Calculated properties

## Nb<sub>2</sub>Ru<sub>3</sub>In(110) (No. 123), 9.0 Å thick film
HSE results
remark: doubtful: it includes the strain energy of another functional's geometry
surface energy per unit area: 1.82 J/m^2

## In<sub>2</sub>AlSb<sub>3</sub>(010) (No. 44), 6.8 Å thick film
r²SCAN results
surface energy per unit area: 0.50 J/m^2